Simulation summary

| Formula | Space group | System | Functional | Remark | Result |
|---|---|---|---|---|---|
| low-cristobalite SiO$_2$(101) with 4.9 single silanol groups per square nanometre | - | reaction O-H* + AlCl3 → O-AlCl2* + HCl (first ligand exchange), A = 1.63 nm² per surface cell | r²SCAN+rVV10 | this method missed its lab check on barriers; a lower path may exist | E$_a$ from the adsorbed state 0.60 eV; apparent activation energy (TS relative to the separated reactants) -1.11 eV; barrier for the back reaction of the adsorbed products 0.58 eV; overall activation energy, largest rise from any state to a later one, with desorption included 0.60 eV |
| the gas-phase dissociative electron attachment e⁻ + RuOCl3 → RuCl3 + O⁻ | - | - | CCSD(T)//ωB97X-D3(BJ) | not checked against measurements; some of this molecule's thresholds have a large triples correction | 0 K thermochemical limit for the reaction 2.86 eV |
| the gas-phase dissociation GeCl4(NHMe2) → GeCl3(NHMe2) + Cl | - | - | PBE0-D3(BJ)//ωB97X-D3(BJ) | not checked against measurements | bond dissociation energy at 0 K 3.20 eV |
| Mo (110), bare | - | reaction Mo(CO)6 → Mo(CO)5* + CO* at a full inhibitor layer of HCOOH (bound by HCOOH → CHO2* + ½ H2; 7.2 per nm²), less one molecule per cell,, A = 1.54 nm², P = 10 Pa | transition-state theory on optB88-vdW//r²SCAN+rVV10 | not checked against measurements; from a constrained structure, not a true saddle; the inhibitors move aside, over an unknown barrier; the top may be a constrained point on the way into the layer; with estimated vibrations | log10 of the net rate per site in s⁻¹ at 150 °C, ignoring competing reactions -14.7; log10 of the net rate per site in s⁻¹ at 250 °C, ignoring competing reactions -12.4; log10 of the net rate per site in s⁻¹ at 350 °C, ignoring competing reactions -10.7 |
| clean (110) surface of NiAl | - | surface Ni atom (bonded to 6 Al and 4 Ni, and to C of the adsorbate; level with the adsorbate-free surface's top heavy atom) beside intact adsorbed MgCp2, θ = 1.08 nm⁻² | RPBE ΔSCF on r²SCAN+rVV10 geometries | its lab check passed, but had no case like this; partly dissociated, with a bond stretched by over 18% | Ni 2p3/2 BE (vs. E$_F$, one-point calibration to experiment) 852.73 eV; Ni 2p3/2 binding energy shift relative to the substrate peak -0.14 eV |
| amorphous InGaZnO4 of low density (5.53 g/cm³) | - | In atom (neighbours O at 2.06, 2.08, 2.17 and 2.25 Å; H at 1.88 Å; nearest metal In at 3.09 Å; 1.88 Å from the defect) at an O vacancy holding one H (charge +1; as H on metal; the missing O was bonded to 2 In and 1 Ga; nearest metals In at 2.0 Å, In at 2.2 Å, Ga at 2.9 Å, Ga at 3.1 Å and Zn at 3.2 Å) | r²SCAN ΔSCF | not checked against measurements; a learned potential made the glass; without the cell's charged background, about 0.2 eV higher per unit of positive charge | core-electron binding energy shift ΔCEBE of In 3d from the In mean in the defect-free film 0.15 eV |
| attack by H$_2$O$_2$, with retention of its O–O bond, that ruptures the Si–O bond of a Si(OH)$_3$-OSiH$_3$ cluster representing SiO$_2$ in aqueous medium | - | associative pathway, 3 additional explicit waters, etchant concentration 1 mol/L | PBE0-D3(BJ)/SMD//B3LYP-D4 | this method missed its lab check | ΔG of the reactant complex vs. separated reactants (25 °C) 13.5 kJ mol⁻¹; Gibbs free energy of the intermediate (adduct) relative to the separated reactants at 25 °C 75.9 kJ mol⁻¹; Gibbs energy of the Si–O cleavage/H-transfer transition state TS2 at 25 °C relative to the reactants at infinite separation 94.7 kJ mol⁻¹; G(product complex) − G(separated reactants) at 25 °C 43.2 kJ mol⁻¹ |
| gas-phase dissociative electron attachment e⁻ + AlCp → Al + Cp⁻ | - | - | B2GP-PLYP-D3(BJ)//ωB97X-D3(BJ) | not checked against measurements | 0 K thermochemical limit for the reaction 2.17 eV |
| Cu (111), bare | - | reaction Hf(NMe2)4 → C8H23HfN4* + H* (by C-H scission; Hf(NMe2)4 = tetrakis(dimethylamido)hafnium) at a full inhibitor layer of iodoethane (bound by EtI → C2H5* + I*; 2.7 per nm²), less one molecule per cell,, A = 1.48 nm² per cell | rev-vdW-DF2//r²SCAN+rVV10 | not checked against measurements | energy change of reaction from isolated reactants to adsorbed products -0.27 eV |
| In4AsP3 | P-43m | interstitial Ta, an ordered alloy | r²SCAN+rVV10 with HSE06 band edges | a lower state may be missing; spin-orbit coupling matters here, and is left out; less sure for a partly filled d or f shell; an unsure finite-size correction; a charge may not be stable | E(4+/3+) - E$_{VBM}$ 0.38 eV; E$_{CBM}$ - E(4+/3+) 0.76 eV; E(3+/2+) - E$_{VBM}$ 0.51 eV; E$_{CBM}$ - E(3+/2+) 0.64 eV |
| tetragonal (P42/nmc) Hf$_{0.5}$Zr$_{0.5}$O$_2$ co-doped with Y on 6.25% and Ti on 3.12% of the cation sites, with compensating vacancies on 1.56% of the O sites | - | unstressed, disorder represented by a single Zr$_{15}$Hf$_{14}$Y$_2$TiO$_{63}$ quasirandom cell | HSE | not checked against measurements | orientationally averaged ε$_∞$ 4.57 |
| the gas-phase reaction CoHCl → Co + HCl | - | - | CCSD(T)//PBE0-D3(BJ) | not checked against measurements | ΔrH(298 K) 183.3 kJ mol⁻¹ |
| monoclinic HfO$_2$ | - | Fe$_\text{i}$ diffusion, path: the lowest for long-range travel within one plane, charge 0 | r²SCAN | the supercell may bias an open shell's anisotropy; it may have changed its form; not checked against measurements | activation energy for migration under +2% biaxial strain in the (001) plane 2.126 eV |
| wurtzite AlN co-doped with In (4.17% of cation sites) and La (4.17% of cation sites) | - | unstressed, disorder represented by a single Al$_{44}$In$_2$La$_2$N$_{48}$ quasirandom cell | DFT-LDA | the same calculation in r2SCAN+rVV10 missed its lab check | piezoelectric coupling coefficient k$_t$^2 7.4 % |
| a-Si$_2$N$_2$O with mixed termination (1.7 NH$_2$ + 3.4 OH + 3.4 NH per nm²) | - | reaction O-H* + RuO4 → O-RuO3(OH)*, A = 1.18 nm², P = 10 Pa | transition-state theory on rev-vdW-DF2//r²SCAN+rVV10 | this method missed its lab check on sticking probabilities; an electron probably moves on adsorption; its edge-sharing tetrahedra may be unusually reactive; one patch of a glass that a learned potential made; the slab has a lower form | Arrhenius activation energy of the reaction from the adsorbed state at 250 °C 0.90 eV; log10 k$_{fwd}$ (k$_{fwd}$ in s⁻¹, adsorbed reactant) at 250 °C 3.1; log10 of the one-way (forward) rate per site in s⁻¹ at 250 °C, with no reverse reaction -5.0 |
| gas-phase dissociative electron attachment e⁻ + Mo(allyl)(CO) → Mo(CO)⁻ + allyl | - | - | B2GP-PLYP-D3(BJ)//ωB97X-D3(BJ) | not checked against measurements; a ground state's spin is unsure; spin-contaminated | 0 K thermochemical limit for the reaction 2.58 eV |